- clean CoSi2(111) surface with Si–Co–Si trilayer termination, surface Si atom (bonded to 3 Co and 2 Si, and to Cl of the adsorbate; level with the adsorbate-free surface's top heavy atom) beside reacted InCl3 (split into Cl2In (on Co and Si) and Cl (on Co and Si)), at a coverage of 0.91/nm²: r²SCAN+rVV10 (remark: other products may be lower) length of the shortest silicon–cobalt bond 2.25 angstrom, max. Si-Co bond distance 2.28 angstrom, Si-Si bond length (min) 2.53 angstrom, d_max(Si–Si) 2.55 angstrom, bond length between surface Si and adsorbate Cl 2.21 angstrom